Simulation summary

* LaGe in Pnma, orthorhombic: r2SCAN (remark: the magnetic order is undecided) net magnetic moment 0.00 μB per atom
* MnV2O5 in Cmcm: r²SCAN+U net magnetic moment 0.00 μB per atom